Q: What does r2SCAN give for Cu4LaSr (space group Pmmm) (remark: metallic, and in good metals electrons carry most of the heat)?
A: The bulk over shear modulus is 3.45, the longitudinal sound speed is 3.66 km/s, the transverse sound speed is 1.67 km/s, the mean sound speed is 1.89 km/s, the Debye temperature is 203 K and the minimum lattice thermal conductivity is 0.51 W/(m K).

Q: What does r2SCAN give for Au4Mg2Pt (space group I4/mmm) (remark: metallic, and in good metals electrons carry most of the heat)?
A: The bulk over shear modulus is 2.74, the longitudinal sound speed is 3.72 km/s, the transverse sound speed is 1.84 km/s, the mean sound speed is 2.07 km/s, the Debye temperature is 234 K and the minimum lattice thermal conductivity is 0.60 W/(m K).

Task: estimate the r2SCAN result for Ga3Ni2RhZr3 (space group P-62m) (remark: metallic, and in good metals electrons carry most of the heat).
Answer: bulk over shear modulus 2.31, longitudinal sound speed 5.53 km/s, transverse sound speed 2.90 km/s, mean sound speed 3.24 km/s, Debye temperature 383 K and minimum lattice thermal conductivity 0.99 W/(m K)

Q: What does r²SCAN+rVV10 give for C9H12O8Zn (space group P-1)?
A: The bulk over shear modulus is 2.72, the longitudinal sound speed is 4.21 km/s, the transverse sound speed is 2.09 km/s, the mean sound speed is 2.35 km/s, the Debye temperature is 336 K and the minimum lattice thermal conductivity is 1.1 W/(m K).